KPbFe2O3F3 (Pc)
functional: r²SCAN+U
calculated electronic band gap: 2.9 eV

monoclinic GaCuGeS4 (#3)
functional: r²SCANh
calculated electronic band gap: 2.2 eV

monoclinic IrSeI (#12)
functional: HSE
calculated electronic band gap: 1.6 eV

orthorhombic ZnLi2SiSe4 (#33)
functional: HSEsol
calculated electronic band gap: 3.6 eV

NaAlF4 (Cmcm)
functional: HSE
calculated electronic band gap: 9.2 eV

monoclinic PbBaBr4 (#11)
functional: HSE
calculated electronic band gap: 4.0 eV

α-caesium lead iodide
functional: HSE06 with spin-orbit coupling
calculated electronic band gap: 0.4 eV

trigonal Zn2MgN2 (#164)
functional: r²SCANh
calculated electronic band gap: 1.4 eV

Y2ICl5 (Amm2)
functional: HSE
calculated electronic band gap: 3.6 eV

LiHg2InTe4 (I-42m)
functional: HSE
calculated electronic band gap: 1.2 eV

tetragonal MgKSb (#129)
functional: r²SCAN+rVV10
calculated electronic band gap: 1.7 eV

rhombohedral Ni12LaB6 (#166)
functional: GGA-PBE
calculated electronic band gap: 0.0 eV
observed: Ni12LaB6 (phase not stated): band gap 0 eV (a metal, no gap)

chalcopyrite silver aluminum disulfide
functional: HSE
calculated electronic band gap: 3.1 eV
observed: band gap 3.13 eV (chalcopyrite)

orthorhombic SnCaRa (#62)
functional: GGA-PBE
calculated electronic band gap: 0.3 eV

triclinic NbNS4 (#2)
functional: HSE
calculated electronic band gap: 1.6 eV

erlichmanite (osmium(IV) sulfide)
functional: HSE
calculated electronic band gap: 0.8 eV
observed: optical gap 2.0 eV (300 K, direct)